Ge-I, substitutional Te (Te_Ge), zero net charge by PBEsol (partly with r2SCAN force constants) + T-matrix and Boltzmann transport (remark: the same calculation in r2SCAN missed its lab check; from a small supercell, whose images affect the defect strongly; the host's gap nearly or wholly closes in this functional; the force constants are rough) => lattice thermal conductivity at 300 K (1e17 defects/cm³) 49.9 W/(m K), lattice thermal conductivity at 300 K (1e18 defects/cm³) 49.5 W/(m K), lattice thermal conductivity at 300 K (1e19 defects/cm³) 46.6 W/(m K), lattice thermal conductivity at 300 K (1e20 defects/cm³) 33.8 W/(m K), lattice thermal conductivity at 300 K (1e21 defects/cm³) 14.9 W/(m K)
an extra W atom in porous organosilicate glass (SiCOH) with two methyl groups to three Si, charge +2, mean over cells' lowest sites by r2SCAN meta-GGA (remark: the glass is a bond-switching model) => Bader charge of W 1.99 e, net spin moment 1.3 μB
bixbyite In2O3, vanadium on the In site, charge +1, spin 1/2, on the In site with 6 O at a mean 2.19 Å, about C2 symmetry, nucleus: O with 1 V at 1.92 Å and 3 In at 2.26 to 2.31 Å, 1.92 Å from the atom with the most spin, mean of 2 alike by HSE06 hybrid DFT => principal ¹⁷O hyperfine value (smallest in size) 4.77 MHz, principal ¹⁷O hyperfine value (middle in size) -6.87 MHz, principal ¹⁷O hyperfine value (largest in size) 7.21 MHz, core-polarization part of the isotropic ¹⁷O hyperfine coupling -0.12 MHz
monoclinic HfO2 in #14, vacancy–W complex (V_O–W_Hf), at the O site with 3 Hf neighbors (average distance 2.08 Å), spin moment 2 μB in the -2 charge state and 1 μB in the -3 charge state by HISS (remark: the spin is unsure; such barriers missed their lab check, and real ones can be far lower) => classical capture barrier from the configuration-coordinate curves (electron capture at charge -2) 0.00 eV, Marcus capture barrier (electron capture at charge -2) 0.00 eV
interstitial O near the interface of HfO2/SiO2 on Si(110), 4.0 Å into the amorphous HfO2 from interface 3, the second interface of SiO2 with HfO2, bonded to 2 Hf + 1 O at charge 0, bonded to 3 Hf at charge -2 by r2SCAN meta-GGA (remark: one site in one model; shallow levels aren't counted; the defect moves or rebonds away from this site; its depth differs with its charge) => stable charge across the gap of Si -2 e
2-atom Ni nanocluster on a single-layer 1T-PtSe2 nanosheet, lowest-energy geometry found, no chemical reaction with the support by rev-vdW-DF2 (remark: the same calculation in r2SCAN+rVV10 missed its lab check; rests on an intact structure that is metastable against reacting with the surface; a cluster changed between flat and heaped in this method) => binding energy per atom against isolated adatoms (positive if bound) 0.06 eV, energy to detach one atom as an isolated adatom 0.12 eV, energy per atom relative to the bulk metal 1.87 eV
bare (110)-oriented surface of rutile-structured TiO2, surface O atom (bonded to H and 2 Ti; level with the adsorbate-free surface's top heavy atom) beside reacted acetylacetone (enol) (split into C5H7O2 (on Ti) and H (on O)), adsorbed at a surface density of 0.87 × 10¹⁴ per cm² by r2SCAN on r2SCAN+rVV10 geometries (remark: other products may be lower) => Bader charge of O (ground state) -1.25 e, Bader charge of O (with the core hole, counting its charge) -0.83 e
alpha-Al2O3, O–Ge complex (O_i–Ge_Al), charge 0, spin 1/2, about C1 symmetry, nucleus: O with 1 Ge at 1.84 Å, 1 O at 1.85 Å and 2 Al at 1.90 to 2.02 Å, part of the defect, 1.85 Å from the atom with the most spin by PBEsol on HSE06 geometries (remark: this charge is never the stable one) => isotropic ¹⁷O hyperfine coupling a -51.2 MHz, axial ¹⁷O hyperfine coupling b (A∥ = a + 2b) -72.6 MHz, quadrupole coupling eQVzz/h of ¹⁷O 4.80 MHz, net spin on the atom (in its Voronoi cell) 0.415 electrons
amorphous In-Ga oxide (In:Ga = 3:1), O atom (bonded to 2 In and 1 Ga; to 3 In and 1 Ga without the defect; 2.85 Å from the defect) at an O vacancy holding one H (charge +1; as H on metal; the missing O was bonded to 3 In and 1 Ga; nearest metals Ga at 1.8 Å, In at 2.2 Å, In at 2.3 Å, In at 2.8 Å and Ga at 3.4 Å) by LAK on r2SCAN geometries (remark: such values missed their lab check; a learned potential made the glass) => quadrupole coupling C_Q of ¹⁷O 3.64 MHz
amorphous 10:1:1 indium-gallium-zinc oxide, O atom (bonded to 2 In and 1 Zn; 3.93 Å from the defect) at an O vacancy holding one H (charge -1; as H on metal; the missing O was bonded to 4 In; nearest metals In at 2.0 Å, In at 2.5 Å, In at 2.5 Å, Ga at 2.7 Å and In at 3.2 Å) by LAK on r2SCAN geometries (remark: such values missed their lab check; a learned potential made the glass; it may ionize in a larger cell; metals trap two of the electrons, and in HSE06 such forms are almost never as stable as charge +1; includes a lasting rearrangement of the glass) => quadrupole coupling C_Q of ¹⁷O 2.55 MHz
BN in #216, Cr on the B site (Cr_B), charge +1, spin 1, about Td symmetry, nucleus: Cr with 4 N at 1.77 Å, part of the defect and with the most spin by DD-PBE0 on HSE06 geometries (remark: transition-metal guests' couplings missed their lab check; the orbital term is left out, and may be large) => isotropic ⁵³Cr hyperfine coupling a 14.4 MHz, axial ⁵³Cr hyperfine coupling b (A∥ = a + 2b) 0.00 MHz
pristine (111) facet of Pt, ordered monolayer of the carboxylic acid C12H24O2 (R-COOH → RCOO* + ½ H2, R = undecyl), surface density 3.75 molecules per nm², 1 in each cell by BEEF-vdW on rev-vdW-DF2 geometries (remark: not checked against measurements) => reaction energy per molecule (from the uncoated surface and the gas, negative if favourable) -0.69 eV, work function of the uncoated surface 5.92 eV
hydroxylated α-cristobalite SiO2(101) (single silanols, 4.9 OH/nm²), O atom (in C6H15O6Si; bonded to H and O; accepting an H bond from O, donating an H bond to O) of the adsorbed product of the step O-Si(OEt)3* + O3 → O-Si(OEt)2(OCHMe-OOOH)* (earlier: Si(OEt)4 binds at O-H and loses OEt as EtOH), adsorbed at a surface density of 0.61 × 10¹⁴ per cm² by PBEsol ΔSCF on r2SCAN+rVV10 geometries (remark: not checked against measurements; the product may have lower forms; less sure, as electrons probably drifted into a level that the hole pulls down) => core-level O 1s binding-energy shift (relative to O bonded to O in gaseous O3) -1.68 eV
aluminum nitride (AlN) in #216, under [110] uniaxial tensile stress by r2SCAN meta-GGA => distance between the Al-N neighbours that the load stretches most (at 0% tensile strain) 1.891 Å, distance between the Al-N neighbours that the load stretches most (at 1% tensile strain) 1.897 Å, distance between the Al-N neighbours that the load stretches most (at 2.5% tensile strain) 1.906 Å, distance between the Al-N neighbours that the load stretches most (at 5% tensile strain) 1.922 Å, distance between the Al-N neighbours that the load stretches most (at 7.5% tensile strain) 1.938 Å, distance between the Al-N neighbours that the load stretches most (at 10% tensile strain) 1.954 Å
the reaction SiH4* → SiH3* + H* on Ir(111) precovered with 1.9 acac per nm², 1.61 nm² cell, acac: acetylacetonate by optB88-vdW//rev-vdW-DF2 (remark: not checked against measurements; an adsorbed state may be short-lived; it may split as it lands; a bond is so stretched that an adsorbate may be little more than its pieces) => reaction energy (each species adsorbed separately) -2.05 eV
initially bare Cu2O(111), after adsorbing 2.4 HCl per nm², reaction HCl(g) → HCl(surface, split or whole), 1.24 nm² cell by r2SCAN+rVV10 (remark: not checked against measurements; a rebuilt layer, which a real surface needn't reach) => mean reaction energy (from zero up to this coverage) -2.06 eV, mean reaction energy (from 0.8 per nm² up to this coverage) -1.97 eV
antipolar orthorhombic (Pbca) Hf0.5Zr0.5O2 where Si occupies 3.12% of the cation sites and uncompensated vacancies occupy 3.12% of the O sites, σ = 0, single SQS configuration, Zr16Hf15SiO62 by HSE06 on r2SCAN+rVV10 geometries (remark: not checked against measurements; an electronic state is unsure) => calculated band gap (counting any defect levels) 1.42 eV
Br diffusion along the Σ5 (310)[001] symmetric tilt grain boundary in fcc Rh by RPBE (remark: the same calculation in r2SCAN missed its lab check) => segregation energy from its most stable site in bulk Rh (negative if bound) -1.38 eV
2-atom Cu cluster on the bare IrO2(110) surface, lowest-energy geometry found, no chemical reaction with the support by DFT (PBEsol) (remark: the same calculation in r2SCAN+rVV10 missed its lab check; may include a change of the surface itself; the thin slab distorts) => binding energy per atom against isolated adatoms (positive if bound) 0.42 eV, energy to detach one atom as an isolated adatom 0.85 eV
the aqueous cleavage of the Si-C bond of SiF3-CH2CH2SiH3 (a cluster model of SiC or SiCO) by HF2⁻, 3 further explicit waters, etchant at 1 mol/L, associative path by ωB97M-V/SMD//B3LYP-D4 (remark: this method missed its lab check) => Gibbs energy of the product complex relative to the separated reactants (25 °C) -99.6 kJ/mol
CH3OH adsorbed on N(CH3)2-precovered Mo(110) with 4.5 N(CH3)2 per nm², surface cell area 1.12 nm² by r2SCAN+rVV10//rev-vdW-DF2 (remark: the same calculation in rev-vdW-DF2 missed its lab check on clean surfaces; it binds differently on the clean surface) => change in adsorption energy from the clean surface (positive if weaker) 0.59 eV
Os-Al compound OsAl in #221, vacancy-mediated Ni diffusion, substitutional on the Os site, paired with V_Os by optB86b-vdW on r2SCAN geometries (remark: the same calculation in r2SCAN missed its lab check; an upper bound) => activation energy of diffusion at a fixed vacancy concentration 2.77 eV
H_i in a-In-W-O (In:W = 5:1) by HSE06 hybrid DFT (remark: a learned potential made the glass; not checked against measurements; in r2SCAN it would probably ionise first at some sites) => standard deviation over sites of the lowest single-hop barrier (charge -1, from H on metal to a hydroxyl) 0.41 eV, standard deviation over sites of the lowest single-hop barrier (charge -1, H moves among the metals) 0.23 eV
hexagonal La2O3 in #164, Si–N complex (Si_La–N_O), charge +2, at a 4-fold site of O, C1 symmetry, local vibrational mode: the highest of 5, shared by the defect's N and Si by HSE06 at r2SCAN's lattice (remark: its lab check passed, but had no case like this) => harmonic wavenumber 862 cm-1